Computed values

compound, symmetry, method, remark, total magnetic moment per atom [Bohr magnetons per atom]
Y2BiInS6, Ibca, r²SCAN, -, 0.0
Ti4NbC4, I4/m, r²SCAN, -, 0.0
Ca6Ga2As2Se5, R3m, r2SCAN+rVV10, -, 0.0
WNi3P12, R-3, r²SCAN, the magnetic order is undecided, 0.0
Na4BeC12H4(BH4), P3m1, r2SCAN+rVV10, -, 0.0
Ta2ZrSc2C4, R-3m, r²SCAN, -, 0.0
dicopper antimonide, P4/nmm, r²SCAN, -, 0.0
Ga4In4Zn5S17, I-4, r2SCAN+rVV10, -, 0.0
IrCa4O6, R-3c, r²SCAN, the magnetic order is undecided, 0.1
CsKLa2Th2Ti2O12, Pmma, r²SCAN, -, 0.0
Al7Ni2Mn7, Pmm2, r²SCAN, the magnetic order is undecided, 0.9
Pd5PtTe4, C2, PBEsol, -, 0.0
MgSi16O32, P2/m, r²SCAN, -, 0.0
Hf6TeO14, P-1, r²SCAN, -, 0.0
CuNi4O5, I4/m, r2SCAN+U, -, 0.0
W2Co2Rb4N7, P-1, r²SCAN, -, 0.1